compound; symmetry; system; method; remark; average nearest-neighbor distance ⟨dNN⟩ [angstrom]; extent of the slab's atomic coordinates along the surface normal [angstrom]; minimum interatomic distance [angstrom]
trigonal intermetallic MnFeNi(11-20) slab; P3m1; 3.6 Å thick film; PBEsol; doubtful; 2.386; 2.805; 2.363